DFT results

* hydroxylated m-HfO2(-111) with 2.3 terminal and 2.3 bridging OH groups per nm², band of the bend of OH bonded to Hf (mixed with the torsion of OH bonded to Hf; 2 modes per cell) at the reacting site before the step Mo(CO)6 → Mo(CO)5* + CO, computational cell 1.3 nm² in area: r2SCAN+rVV10 (remark: such values missed their lab check in r2SCAN+rVV10; less sure, as it couples to atoms that were held) intensity-weighted mean harmonic frequency 704 cm⁻¹, harmonic wavenumber with deuterium substituted for hydrogen 552 cm⁻¹